Simulation summary

Calculations on BaH2I (Fmmm, orthorhombic) with r²SCAN+rVV10 yield a nearest neighbours (H–H) of 0.75 Å, a nearest neighbours (Ba–H) of 2.67 Å and a nearest neighbours (H–I) of 3.53 Å.
With r²SCAN, we obtain for U4CoGa12 (Im-3m, cubic) a nearest neighbours (Co–Ga) of 2.41 Å, a nearest neighbours (Ga–Ga) of 2.84 Å and a nearest neighbours (U–Ga) of 3.02 Å.
Calculations on Ba2Pd2In (Fdd2, orthorhombic) with r²SCAN yield a nearest neighbours (Pd–In) of 2.74 Å and a nearest neighbours (Ba–Pd) of 3.33 Å.
Calculations on CaPd8 (I4/mmm, tetragonal) with r²SCAN yield a nearest neighbours (Pd–Pd) of 2.74 Å and a nearest neighbours (Ca–Pd) of 2.85 Å.
With r²SCAN, we obtain for RbMo6Se7 (R-3, rhombohedral) a nearest neighbours (Mo–Se) of 2.52 Å and a nearest neighbours (Rb–Se) of 3.56 Å.
With r²SCAN+U, we obtain for K4U3MoO12 (I4/mmm, tetragonal) a nearest neighbours (U–O) of 2.05 Å, a nearest neighbours (Mo–O) of 2.17 Å and a nearest neighbours (K–O) of 2.99 Å.
With r²SCAN+U, we obtain for TlFeBr2F (P4/mmm, tetragonal) a nearest neighbours (Fe–F) of 1.97 Å, a nearest neighbours (Fe–Br) of 2.73 Å and a nearest neighbours (Tl–Br) of 3.37 Å.
With r²SCAN, we obtain for Cu3Au4Ga (Pmma, orthorhombic) a nearest neighbours (Cu–Au) of 2.67 Å and a nearest neighbours (Au–Ga) of 2.71 Å.